First-principles data

When MnNi3S4 (P-43m) is calculated with PET-OMat-S (machine-learned potential), the frequency of the lowest Γ-point optical mode (negative values denote imaginary frequencies) is 110.8 cm⁻¹.
We ran SevenNet-l3i5 (machine-learned potential) on Cu<sub>4</sub>Ti<sub>3</sub>Nb<sub>2</sub> (#164) and found that its frequency of the lowest Γ-point optical mode (negative values denote imaginary frequencies) is 58.83 cm⁻¹.
We ran PET-OMat-S (machine-learned potential) on AgCaGe (#194) and found that its frequency of the lowest Γ-point optical mode (negative values denote imaginary frequencies) is -41.46 cm⁻¹.
When LiCsTeSe (#156) is calculated with PET-OMat-S (machine-learned potential), the frequency of the lowest Γ-point optical mode (negative values denote imaginary frequencies) is -60.82 cm⁻¹.
We ran DFT (PBEsol) on PdNiIn2Bi (P3m1) and found that its frequency of the lowest Γ-point optical mode (negative values denote imaginary frequencies) is 65.40 cm⁻¹.
We ran MACE-MPA-0+D3(BJ) (machine-learned potential) on C<sub>7</sub>H<sub>10</sub>O<sub>5</sub> (#1) (external pressure of 2 GPa) (remark: doubtful: it relaxed to a cell whose proportions differ from the given one's by over 8%) and found that its frequency of the lowest Γ-point optical mode (negative values denote imaginary frequencies) is 88.68 cm⁻¹.
We ran DFT (PBEsol) on Ti5Mo4Al (P4/mmm) and found that its frequency of the lowest Γ-point optical mode (negative values denote imaginary frequencies) is 13.59 cm⁻¹.
We ran PET-OMat-S (machine-learned potential) on CsCl<sub>3</sub> (#166) and found that its frequency of the lowest Γ-point optical mode (negative values denote imaginary frequencies) is 38.39 cm⁻¹.
When CScMo (#156) is calculated with PET-OMat-S (machine-learned potential), the frequency of the lowest Γ-point optical mode (negative values denote imaginary frequencies) is 32.78 cm⁻¹.
We ran hybrid DFT (HSE06) on ZnNa<sub>2</sub>Br<sub>2</sub>I<sub>2</sub> (#1) and found that its frequency of the lowest Γ-point optical mode (negative values denote imaginary frequencies) is 30.22 cm⁻¹.
We ran PET-OMat-S (machine-learned potential) on Sc3CoAg2 (Cmmm) and found that its frequency of the lowest Γ-point optical mode (negative values denote imaginary frequencies) is 54.67 cm⁻¹.
We ran PET-OMat-S (machine-learned potential) on Pb<sub>8</sub>S<sub>5</sub>Se<sub>3</sub> (#12) (C2/m site ordering, fraction of unlike pairs = 46%) and found that its frequency of the lowest Γ-point optical mode (negative values denote imaginary frequencies) is 25.75 cm⁻¹.
When MnGeCl<sub>4</sub> (#12) is calculated with rVV10, the frequency of the lowest Γ-point optical mode (negative values denote imaginary frequencies) is 63.57 cm⁻¹.
We ran DFT-LDA on CdK<sub>2</sub>Ge (#63) and found that its frequency of the lowest Γ-point optical mode (negative values denote imaginary frequencies) is 55.64 cm⁻¹.
We ran PET-OMat-S (machine-learned potential) on W<sub>3</sub>Ag (#225) and found that its frequency of the lowest Γ-point optical mode (negative values denote imaginary frequencies) is 93.41 cm⁻¹.
We ran DFT (r2SCAN) on Au<sub>2</sub>PtMn (#123) (remark: not the ground state) and found that its frequency of the lowest Γ-point optical mode (negative values denote imaginary frequencies) is 89.85 cm⁻¹.
When SrSi<sub>4</sub>O<sub>9</sub> (#5) is calculated with DFT (PBEsol), the frequency of the lowest Γ-point optical mode (negative values denote imaginary frequencies) is 67.16 cm⁻¹, the average high-frequency dielectric constant is 3.060 and the long-wavelength index of refraction (isotropic average) is 1.749.
We ran PET-MAD-S 1.6 (machine-learned potential) on VWB4 (Pmmm) and found that its frequency of the lowest Γ-point optical mode (negative values denote imaginary frequencies) is 149.0 cm⁻¹.
We ran Stillinger-Weber (force field) on Hg<sub>3</sub>Zn<sub>4</sub>Se<sub>3</sub>Te<sub>4</sub> (#160) and found that its frequency of the lowest Γ-point optical mode (negative values denote imaginary frequencies) is 19.82 cm⁻¹.
When LiN<sub>3</sub> (#166) (under +3.38% shear between [0001] and [1-100]) is calculated with DFT (PBEsol), the frequency of the lowest Γ-point optical mode (negative values denote imaginary frequencies) is 106.3 cm⁻¹, the average high-frequency dielectric constant is 2.840 and the long-wavelength index of refraction (isotropic average) is 1.685.
We ran MACE-MPA-0 (machine-learned potential) on Cd<sub>2</sub>Sn<sub>2</sub>S<sub>3</sub>Te (#99) and found that its frequency of the lowest Γ-point optical mode (negative values denote imaginary frequencies) is -104.8 cm⁻¹.
When FeRh<sub>4</sub>La<sub>2</sub>As<sub>3</sub> (#115) is calculated with MACE-MPA-0 (machine-learned potential), the frequency of the lowest Γ-point optical mode (negative values denote imaginary frequencies) is 63.70 cm⁻¹.
We ran SevenNet-0 (machine-learned potential) on Ag7Pb (Fm-3m) and found that its frequency of the lowest Γ-point optical mode (negative values denote imaginary frequencies) is 46.43 cm⁻¹.
We ran DFT (PBEsol) on ZnIrBa<sub>2</sub>Se<sub>6</sub> (#225) and found that its frequency of the lowest Γ-point optical mode (negative values denote imaginary frequencies) is -76.80 cm⁻¹.